DFT results

| Crystal | Space group | Functional | Result |
|---|---|---|---|
| LiH4IO6·H2O | P-1, #2 | r2SCAN+rVV10 | n-type DOS effective mass 0.80 m₀; CB effective density of states at 300 K 1.8e+19 cm^-3; CB1–CB2 separation 0.91 eV; hole effective mass 3.9 m₀; hole density-of-states effective mass 4.7 m₀; effective valence band density of states (300 K) 2.6e+20 cm^-3 |
| C6H5N3O3 | P21/c | r2SCAN+rVV10 | n-type DOS effective mass 10 m₀; CB effective density of states at 300 K 8.2e+20 cm^-3; CB1–CB2 separation 0.00 eV; hole effective mass 46 m₀; hole density-of-states effective mass 18 m₀; effective valence band density of states (300 K) 1.9e+21 cm^-3 |
| TlS2IO8 | C2/m, #12 | r²SCAN | n-type DOS effective mass 5.9 m₀; CB effective density of states at 300 K 3.6e+20 cm^-3; CB1–CB2 separation 0.51 eV; hole effective mass 4.9 m₀; hole density-of-states effective mass 8.6 m₀; effective valence band density of states (300 K) 6.4e+20 cm^-3 |
| LiV3O8 (lithium trivanadate) | P2_1/m, #11 | r²SCAN | n-type DOS effective mass 5.2 m₀; CB effective density of states at 300 K 3e+20 cm^-3; CB1–CB2 separation 0.02 eV; hole effective mass 4.7 m₀; hole density-of-states effective mass 7.7 m₀; effective valence band density of states (300 K) 5.4e+20 cm^-3 |
| Sr3Mn2TaO9 | P-3m1 | r2SCAN+U | n-type DOS effective mass 2.8 m₀; CB effective density of states at 300 K 1.2e+20 cm^-3; gap to the next-higher conduction band in the same spin channel 0.15 eV; hole effective mass 0.46 m₀; hole density-of-states effective mass 1.3 m₀; effective valence band density of states (300 K) 3.8e+19 cm^-3 |
| CoTeO3 (cobalt tellurite) | Pnma, #62 | r2SCAN+U | n-type DOS effective mass 9.2 m₀; CB effective density of states at 300 K 7e+20 cm^-3; gap to the next-higher conduction band in the same spin channel 0.00 eV; hole effective mass 2.3 m₀; hole density-of-states effective mass 3.4 m₀; effective valence band density of states (300 K) 1.6e+20 cm^-3 |
| CsSrRhF6 | Imma, #74 | r²SCAN | n-type DOS effective mass 3.1 m₀; CB effective density of states at 300 K 1.4e+20 cm^-3; CB1–CB2 separation 1.21 eV; hole density-of-states effective mass 36 m₀; effective valence band density of states (300 K) 5.5e+21 cm^-3; E(VB) − E(VB−1) 0.00 eV |
| Fr2KGaCl6 | Fm-3m, #225 | r2SCAN+rVV10 | n-type DOS effective mass 0.57 m₀; CB effective density of states at 300 K 1.1e+19 cm^-3; CB1–CB2 separation 2.13 eV; hole effective mass 3.4 m₀; hole density-of-states effective mass 11 m₀; effective valence band density of states (300 K) 9.7e+20 cm^-3 |